near-interfacial V_O defect containing 2 added H atoms, a-Al2O3 on a-InGaZn4O7 (at a depth of 1.9 Å in amorphous Al2O3 from interface 1) was studied in TASK (remark: one site in one model; the passivant doesn't stay bonded at the defect; its depth differs with its charge; the same calculation in HSE06 missed its lab check), where its (+4/+2) charge transition level above the a-InGaZn4O7 VBM equals 1.41 eV.
MoH2Cp2 adsorbed on Si-terminated tetragonal MoSi2(112) was studied in rev-vdW-DF2 (remark: this method missed its lab check; some starts fell apart, so it may be short-lived), where its energy of adsorption (negative = exothermic) equals -1.34 eV and its ΔEf (vs. Mo(s), CH4(g), H2(g)) equals 10.45 eV.
An In atom (with a share of the trapped electrons; neighbours O at 2.13, 2.13 and 2.49 Å; nearest metal In at 2.95 Å; 2.92 Å from the defect) at interstitial H (charge -1; as a hydroxyl; nearest metals In at 2.7 Å, In at 2.7 Å, In at 2.9 Å, In at 3.0 Å and Ga at 3.0 Å) in In-Ga-Zn oxide (amorphous, 3:1:1 metal atomic ratio) was studied in DFT (r2SCAN) (remark: such values missed their lab check, which had only other elements; a learned potential made the glass; metals trap two of the electrons, and in HSE06 such forms are almost never as stable as charge +1), where its ¹¹⁵In quadrupole coupling C_Q (eQV_zz/h) equals 383 MHz and its ηQ equals 0.51.
hydrogen loss from adsorbed CH3CH2CH2 (CH3CH2CH2* → CH3CH2CH* + H*) on the Si/Ti-terminated C54-TiSi2(131) slab with bulk axes a < b < c was studied in rev-vdW-DF2, where its length of the breaking C-H bond in the transition state equals 1.94 angstrom, its ν‡ (magnitude of the imaginary frequency, fixed slab) equals 309 cm^-1, its net Bader charge on the adsorbate in the activated complex equals -1.45 e and its change in forward activation energy on including zero-point energy equals -0.16 eV.
A C atom (in C6H16HfN2; bonded to 2 H, N and C; one of 2 alike) of the adsorbed product of the step O-H* + O-Hf(NEtMe)3* → (O)2Hf(NEtMe)2* + HNEtMe (earlier: Hf(NEtMe)4 binds at O-H and loses NEtMe as HNEtMe) on monoclinic HfO2(001) hydroxylated to 7.6 bridged OH groups/nm² (0.95 nm⁻² coverage) was studied in r²SCAN ΔSCF on r²SCAN+rVV10 geometries (remark: its lab check passed, but had no case like this; the product may have lower forms), where its EB(C 1s) (adsorbate-free surface E_vac = 0, calibrated to one experimental line) equals 290.73 eV.
Within r²SCAN+rVV10, wurtzite AlN co-doped with Ca (16.7% of cation sites) and Hf (16.7% of cation sites) ((0001) thin film under +2% biaxial strain, one quasirandom Al32Ca8Hf8N48 supercell) is found to have a mean in-plane Born effective charge of N (plane normal to c) of -2.70 e and a mean Z*zz of N (z ∥ c) of -2.88 e.
The band of the twist of SiH2 bonded to C and Si (mixed with the rock of CH3 bonded to Si; one mode per cell) at the reacting site after the step SiH3CH3(g) → SiH2CH3* + H* (at an adatom and the nearest rest atom (bare Si and bare Si)) on clean Si(111)-2×2 with adatoms (1.5 nm² cell) was studied in r²SCAN+rVV10 (remark: the product may have lower forms), where its harmonic frequency equals 615 cm^-1 and its harmonic wavenumber with deuterium substituted for hydrogen equals 452 cm^-1.
An O atom (bonded to 1 In, 1 Ga and 2 Zn at 1.83 to 2.14 Å) in glassy InGaZnO4 (defect-free quenched configuration #5) was studied in LAK on r²SCAN geometries (remark: such values missed their lab check; a learned potential made the glass), where its ¹⁷O C_Q equals -2.83 MHz.
A substitutional Al impurity at the Si site in NiSi [#62] was studied in DFT (r2SCAN) (remark: not checked against measurements), where its defect formation energy relative to the lowest-energy Al site at the Ni-rich limit where a native defect becomes spontaneous equals 0.00 eV, its defect formation energy relative to the lowest-energy Al site at the Si-rich limit where a native defect becomes spontaneous equals 0.49 eV and its relative formation energy of Al (most stable site = 0) at chemical potentials midway between the two limits equals 0.00 eV.
Within PBEsol + a Boltzmann size-effect model, Li2PtIn [#216] (monocrystalline, zero surface specularity, mean over crystallographic orientations) (remark: not checked against measurements; its bulk resistivity comes from a calculation that missed its lab check) is found to have a ρ_film (5 nm, 295 K) of 17.4 uOhm cm, a ρ_film (10 nm, 295 K) of 13.1 uOhm cm, a ρ_film (20 nm, 295 K) of 10.8 uOhm cm and a ρ_film (50 nm, 295 K) of 9.47 uOhm cm.
HfCl4 adsorbed on a full inhibitor layer of p-toluidine (bound by toluidine → C7H8N* + ½ H2; 2.0 per nm²), less one molecule per cell, on clean W(110) surface (surface cell area 1.48 nm²) was studied in rev-vdW-DF2//r²SCAN+rVV10 (remark: not checked against measurements), where its adsorption energy of the intact molecule, negative when bound equals -3.23 eV.
MoOF(ads) → MoF(ads) + O(ads) on Mo(110) at a N precoverage of 7.1 nm⁻² (supercell area of 1.12 nm²) was studied in rev-vdW-DF2 (remark: the barrier may be too high, as the path starts above the reactants' lowest state; the saddle has no imaginary mode on a rigid slab), where its length of the breaking Mo-O bond in the transition state equals 2.59 angstrom, its net Bader charge on the adsorbate in the activated complex equals -0.15 e and its change in forward activation energy on including zero-point energy equals 0.00 eV.